First-principles data

O vacancy near the interface of SiO2 on the ±c polar faces of 4H-SiC, 5.2 Å into the amorphous SiO2 from interface 1, the Si face, (0001), of 4H-SiC against SiO2, total charge 0, reaction: Si-Si + NH3 → Si-NH2 + H-Si; RPBE (remark: one path at one site in one model; an end point may not be fully relaxed; not checked against measurements); energy change from the isolated neutral site and gaseous NH3 to the final state: -0.21 eV